DFT results

crystal	space group	functional	average distance from the Al site to its 12 nearest neighbors [angstrom]
Ag₃Al₂Ni	C2/m	r2SCAN meta-GGA	2.867
AlCu₁₁	C2/m	r2SCAN meta-GGA	2.554